formula, case, functional, remark, "core-level O 1s binding energy (from the vacuum level of the adsorbate-free surface, calibrated to one measured line) [eV]", core-level O 1s binding-energy shift (relative to the substrate's own line) [eV]
bare (001) surface of monoclinic HfO2, "O atom (in C6H15O3Si; bonded to C and Si) of reacted Si(OEt)4 (split into C6H15O3Si (on Hf and O) and C2H5O (on Hf)), 0.95 nm⁻² coverage", HSE06 ΔSCF on r2SCAN+rVV10 geometries, "its lab check passed, but had no case like this; the surface is metastable, as it has a lower form; other products may be lower", 538.64, 2.60